A Si atom (bonded to 3 H and N) of intact adsorbed SiH3(NMe2) on bare Si(100), with buckled dimers (p(2×2)) (coverage 0.85 per nm²) was studied in r²SCAN ΔSCF on r²SCAN+rVV10 geometries (remark: its lab check passed, but had no case like this; at best metastable, as a reacted form is lower), where its core-level Si 2p3/2 binding energy (from the vacuum level of the adsorbate-free surface, calibrated to one measured line) equals 106.25 eV, its core-level Si 2p3/2 binding-energy shift (relative to the substrate's own line) equals 2.01 eV, its initial-state part of the Si 2p3/2 shift (relative to the substrate's own line) equals 0.95 eV and its final-state (screening) part of the Si 2p3/2 shift (relative to the substrate's own line) equals 1.06 eV.
Within PBEsol ΔSCF on r²SCAN+rVV10 geometries, a Si atom (in a molecule with no bond to the surface; bonded to 3 O and C) of intact adsorbed SiPh(OMe)3 on α-cristobalite SiO2(101) slab with single (Q3) silanols at a coverage of 4.9 nm⁻² (at a coverage of 0.61/nm²) (remark: its lab check passed, but had no case like this) is found to have a core-level Si 2p3/2 binding energy (from the vacuum level of the adsorbate-free surface, calibrated to one measured line) of 107.90 eV and a core-level Si 2p3/2 binding-energy shift (relative to the substrate's own line) of -0.50 eV.